Calculated properties

Calculations on GdYFe2O6 (Pmc21) with HSE06 yield a ΔH_f of -2.73 eV per atom.

Calculations on Cd3Co (I4/mmm) with r2SCAN+rVV10 yield a ΔH_f of 0.23 eV per atom.

With r2SCAN, we obtain for Mn8Sn5 (Pnma) a ΔH_f of -0.06 eV per atom.

With r2SCAN, we obtain for Ti3SiO (Cmcm) a ΔH_f of -1.60 eV per atom.

With r2SCAN, we obtain for BiAlB2O6 (P-31c) a ΔH_f of -2.47 eV per atom.

With r2SCAN, we obtain for Li3TaO4 (C2/m) a ΔH_f of -2.70 eV per atom.

Calculations on PbMg8Hf7F48 (Fm-3m) with r2SCAN yield a ΔH_f of -3.87 eV per atom.

Calculations on Sc3KS5 (C2/m) with r2SCAN+rVV10 yield a ΔH_f of -2.15 eV per atom.